DFT results

## hexagonal La2O3 in P-3m1, Si on La's site, charge 0, spin 1/2, about Cs symmetry, nucleus: La with 7 O at 2.33 to 2.76 Å, 3.86 Å from the atom with the most spin, mean of 2 alike
PBEsol on HSE06 geometries results
remark: hardly checked against measurements for such a metal; this charge is never the stable one; probably depends on the cell's size; the orbital term is left out, and may be large; the isotropic part lacks core polarization
isotropic hyperfine constant a_iso of ¹³⁹La: 24.8 MHz
b(¹³⁹La) (A∥ = a_iso + 2b): -0.38 MHz